the C54 TiSi2(001) / about 5 Å of melt-quenched TiN / C54 TiSi2(001) junction, the lowest in energy of 3 small samples, listed from the bottom up, close-packed rows parallel, with a the shortest axis and c the longest
functional: r2SCAN meta-GGA
remark: a learned potential made the glass; the film has reacted with the leads
net Bader charge per area of the lower TiSi2: 1.9 e/nm²
net Bader charge per area of the TiN: -2.8 e/nm²
net Bader charge per area of the upper TiSi2: 0.9 e/nm²

C54 TiSi2(001) / 4 atomic planes of bcc Mo(110) / C54 TiSi2(001) junction, stack read upward, surface cells matched 4:11:4, imposed strain up to 2.6%, close-packed-row misorientation 13° at the first interface and 13° at the second, lattice constants increasing from a to c
functional: r2SCAN meta-GGA
remark: an idealized interface
net Bader charge per area of the lower TiSi2: -0.2 e/nm²
net Bader charge per area of the Mo: 0.3 e/nm²
net Bader charge per area of the upper TiSi2: -0.2 e/nm²